{"compound": "Ni2CoFe3(PO4)6", "space_group": "R3", "method": "r2SCAN+U", "ΔE_f [eV/atom]": -1.99}
{"compound": "La2PaPuN6", "space_group": "P21/c", "method": "r2SCAN", "ΔE_f [eV/atom]": -1.48}
{"compound": "Hf2NbRh", "space_group": "P4/mmm", "method": "r2SCAN", "ΔE_f [eV/atom]": -0.40}
{"compound": "C4H14F6N8S2Si", "space_group": "P-1", "method": "r2SCAN+rVV10", "ΔE_f [eV/atom]": -0.92}
{"compound": "Co3S8", "space_group": "R-3", "method": "r2SCAN", "ΔE_f [eV/atom]": -0.36}
{"compound": "La10Re2Br15", "space_group": "P-1", "method": "r2SCAN+rVV10", "ΔE_f [eV/atom]": -1.73}
{"compound": "La2MgPd3Sn4", "space_group": "P-4m2", "method": "r2SCAN", "ΔE_f [eV/atom]": -0.81}
{"compound": "Cr5P4", "space_group": "I4/m", "method": "r2SCAN", "ΔE_f [eV/atom]": -0.42}